Simulation summary

crystal, symmetry, functional, volume [Å³/atom]
BaPtCdSn2, "Imm2, no. 44", r2SCAN, 27
V2Ru3In, "P4/mmm, no. 123", OFR2, 14